{"formula": "Cr2GeS5SeV", "sg": "P1", "xc": "HSE06", "total magnetic moment per atom [μB per atom]": 0.71}